Calculated properties

Task: estimate the optB88-vdW result for the neutral Te vacancy in AgBa2CuF2Te2 (P-4m2) (32-atom cell, from the pure elements) (remark: doubtful: it includes the strain energy of another functional's geometry).
Answer: defect formation enthalpy ΔH$_f$ 1.49 eV

Q: What does WC give for a neutral lithium antisite on the cadmium site in RbLiCdS$_2$ (No. 119) (25-atom cell, chemical potentials of the pure elements) (remark: doubtful: it includes the strain energy of another functional's geometry)?
A: The defect formation enthalpy ΔH$_f$ is 0.30 eV.

Task: estimate the r2SCAN+rVV10 result for a neutral In vacancy (site 4 of 4) in In7P3As4 (Imm2) (28-atom cell, from the pure elements).
Answer: defect formation enthalpy ΔH$_f$ 4.24 eV

Task: estimate the PBEsol result for a neutral Te vacancy in La4As2TeS (Imma) (32-atom cell, from the pure elements).
Answer: defect formation enthalpy ΔH$_f$ 3.83 eV

Task: estimate the PBEsol result for a neutral H interstitial in La3SbO7 (Cmcm) (44-atom cell, from the pure elements).
Answer: defect formation enthalpy ΔH$_f$ 1.27 eV

Q: What does r2SCAN give for a neutral vacant hafnium site in ordered Hf$_{0.5}$Ti$_{0.5}$Si$_2$ (No. 22) (36-atom cell, chemical potentials of the pure elements)?
A: The defect formation enthalpy ΔH$_f$ is 3.96 eV.

Task: estimate the r2SCAN result for a neutral gold antisite on the vanadium site in V$_6$AuSi (No. 200) (32-atom cell, chemical potentials of the pure elements) (remark: doubtful).
Answer: defect formation enthalpy ΔH$_f$ 0.80 eV

Q: What does MS0 give for a neutral Cu interstitial in Si15C (Cmm2) (32-atom cell, Si-rich) (remark: doubtful: it includes the strain energy of another functional's geometry)?
A: The defect formation enthalpy ΔH$_f$ is 1.83 eV.

Task: estimate the HSE06 result for a neutral O vacancy in BaIrSbO6 (P312) (27-atom cell, from the pure elements) (remark: doubtful: it includes the strain energy of another functional's geometry).
Answer: defect formation enthalpy ΔH$_f$ 3.07 eV

Task: estimate the mBEEF result for a neutral Pd-on-Te antisite in MgPd5Te (P4/mmm) (28-atom cell, from the pure elements) (remark: doubtful: it includes the strain energy of another functional's geometry).
Answer: defect formation enthalpy ΔH$_f$ 3.09 eV

Q: What does LDA give for a neutral interstitial oxygen atom in CsAgC$_2$ (No. 131) (32-atom cell, chemical potentials of the pure elements) (remark: doubtful: it includes the strain energy of another functional's geometry)?
A: The defect formation enthalpy ΔH$_f$ is -2.17 eV.

Task: estimate the r2SCAN+SOC result for a neutral vacant copper site in Heusler HfCu$_2$Al (32-atom cell, chemical potentials of the pure elements) (remark: doubtful: it includes the strain energy of another functional's geometry).
Answer: defect formation enthalpy ΔH$_f$ 0.66 eV

Q: What does r2SCAN+D3(BJ) give for a neutral vacant oxygen site (next to 3 Sc and 3 Zn) in Sc$_2$Zn$_2$O$_5$ (No. 164) (36-atom cell, chemical potentials of the pure elements)?
A: The defect formation enthalpy ΔH$_f$ is 5.59 eV.

Task: estimate the HSE06 result for a neutral vacant oxygen site (site 1 of 2) in Zr$_2$O (No. 162) (supercell of 27 atoms, under zirconium-rich conditions) (remark: doubtful: it includes the strain energy of another functional's geometry).
Answer: defect formation enthalpy ΔH$_f$ 0.01 eV

Task: estimate the LDA result for a neutral vacant oxygen site (site 2 of 7) in Mg$_2$CdZn$_4$O$_7$ (No. 160) (42-atom cell, chemical potentials of the pure elements) (remark: doubtful: it includes the strain energy of another functional's geometry).
Answer: defect formation enthalpy ΔH$_f$ 4.43 eV

Q: What does MACE-MPA-0 (machine-learned potential) give for a neutral vacant zinc site in ordered Mg$_{0.8}$Zn$_{0.2}$Rh (No. 123) (40-atom cell, chemical potentials of the pure elements)?
A: The defect formation enthalpy ΔH$_f$ is 2.82 eV.

Q: What does PET-OMat-S (machine-learned potential) give for a neutral vacant sulfur site in Cs$_2$Au$_2$SnS$_4$ (No. 70) (36-atom cell, chemical potentials of the pure elements)?
A: The defect formation enthalpy ΔH$_f$ is 1.32 eV.

Task: estimate the r2SCAN+rVV10 result for a neutral vacant phosphorus site (next to 2 B) in GaB$_3$N$_2$P$_2$ (No. 8) (32-atom cell, chemical potentials of the pure elements).
Answer: defect formation enthalpy ΔH$_f$ 1.60 eV

Q: What does PBEsol give for a neutral cobalt antisite on the aluminum site in FeCo$_2$Al$_4$ (No. 139) (28-atom cell, chemical potentials of the pure elements)?
A: The defect formation enthalpy ΔH$_f$ is 1.58 eV.

Q: What does MACE-MPA-0 (machine-learned potential) give for a neutral interstitial nitrogen atom in Ta$_4$Rh$_3$ (No. 191) (supercell of 28 atoms, under tantalum-rich conditions)?
A: The defect formation enthalpy ΔH$_f$ is -1.02 eV.

Task: estimate the PET-OMat-S (machine-learned potential) result for a neutral Al-on-Cu antisite (site 3 of 3) in Ca2Cu4Zn3Al (P-4m2) (30-atom cell, from the pure elements).
Answer: defect formation enthalpy ΔH$_f$ 0.08 eV

Q: What does r2SCAN give for a neutral rhodium antisite on the antimony site in Nb$_2$Rh$_2$InSb (No. 122) (24-atom cell, chemical potentials of the pure elements)?
A: The defect formation enthalpy ΔH$_f$ is 3.84 eV.

Task: estimate the rVV10 result for a neutral vacant silver site (site 1 of 7) in Ag$_{14}$GaSn (No. 38) (32-atom cell, chemical potentials of the pure elements) (remark: doubtful: it includes the strain energy of another functional's geometry).
Answer: defect formation enthalpy ΔH$_f$ 0.68 eV

Task: estimate the HSE06 result for a neutral vacant rhodium site (next to 2 Co and 10 Rh) in Rh$_7$Co$_2$ (No. 162) (supercell of 27 atoms, under rhodium-rich conditions) (remark: not the ground state; doubtful: it includes the strain energy of another functional's geometry).
Answer: defect formation enthalpy ΔH$_f$ 1.65 eV